DFT results

Within PBEsol, Ru substituting for Sn in ilmenite CdSnO3 in R-3 (1 in 8) is found to have a net spin moment of the cell of 2.073 μB and a largest spin moment on one atom of 1.474 μB.